First-principles data

With SevenNet-0 (machine-learned potential), we obtain for Ga$_2$PAs (space group #46) an energy relative to the ordered P$\bar{4}$m2 structure of 2.086 meV atom⁻¹.